Calculated properties

With DFT-PBE, we obtain for PdFe5 [P-6m2] (remark: doubtful) a ΔHf of 0.17 eV atom⁻¹. Calculations on tetragonal LiBaGaP2 [I-4m2] (+1% uniaxial strain along [001]) with MACE-MPA-0 (machine-learned potential) yield a strain energy Es of 0.456 meV per atom and an axial stress under uniaxial loading (tensile positive) of 0.678 GPa. Calculations on Zr2TiN3 [C2/m] (C2/m order with 44% unlike pairs) with BLYP yield an electronic density of states near the Fermi level (within about 0.4 eV) of 0.389 states/eV per atom. Calculations on NbMoCN [P3m1] with DFT-PBEsol yield an electronic density of states near the Fermi level (within about 0.2 eV) of 0.294 states/eV per atom and a Fermi velocity averaged over the Fermi surface of 3.436 10⁵ m/s. Calculations on monoclinic ordered Zr0.25Ti0.75Si2 [Cm] with RPBE yield a calculated VBM–CBM gap of 0.00 eV. Calculations on Ge2S3Se [P3m1] (on the lattice of Sn2S3Se) with PBE+D3(BJ) yield a ⟨dNN⟩ of 2.534 angstrom and an average distance from the Ge site to its 6 nearest neighbors of 2.541 angstrom. With r²SCAN+rVV10, we obtain for B1-MoN [Fm-3m] (remark: doubtful: it includes the strain energy of another functional's geometry) an energy relative to the NiAs-type phase of 408.8 meV per atom. Calculations on tetragonal ordered Sc0.6Ga0.2Al0.2N [I4mm] with MACE-MPA-0+D3(BJ) (machine-learned potential) yield a G_Hill of 137.1 GPa, a modulus of elasticity (Hill average) of 338.2 GPa, an elastic constant C11 of 417.9 GPa, an elastic constant C12 of 79.78 GPa, an elastic constant C13 of 139.1 GPa and an elastic constant C33 of 351.7 GPa. With DFT-PBEsol, we obtain for Pt3PdGeSi3 [Pm] (-3.6% uniaxial strain along [010]) an average volume per atom of 15.0 A^3/atom. With DFT-PBEsol, we obtain for hexagonal ZrWN2 [P-6m2] (at 7.5 GPa) an average volume per atom of 10.6 A^3/atom. In the lab, Y2O3 (Ia-3) shows a formation enthalpy of -1906.7 kJ/mol. Calculations on rhombohedral Y2O3 [R-3c] with SevenNet-l3i5 (machine-learned potential) yield a ΔHf of -3.51 eV atom⁻¹. With DFT-r2SCAN, we obtain for ThOs2B2 [Fddd] (+1% biaxial strain in the (010) plane) a unit cell dimension a of 6.660 angstrom, a unit-cell parameter b of 9.008 angstrom, a unit-cell edge length c of 10.23 angstrom, a density of 13.72 g/cc, a ⟨dNN⟩ of 2.260 angstrom and a min. B–1NN distance of 2.111 angstrom. With PET-OMat-S (machine-learned potential), we obtain for monoclinic Hf2TiGeSi4 [Pm] (+2.4% uniaxial strain along [010], other dimensions held) a strain energy Es of 5.579 meV per atom and an axial stress under uniaxial loading (tensile positive) of 4.208 GPa. Calculations on orthorhombic LiAlI4 [Pban] with PET-OMat-S+D3(BJ) (machine-learned potential) yield an average volume per atom of 37.1 A^3/atom. With PET-MAD-S 1.6 (machine-learned potential), we obtain for orthorhombic Ag2YTe2F [Cmmm] (remark: without LO-TO splitting) a highest optical phonon frequency at Γ of 457 cm-1. Calculations on half-Heusler TiPtGe (+1.6% uniaxial strain along [001]) with r²SCANh yield a calculated minimum direct energy gap of 2.465 eV.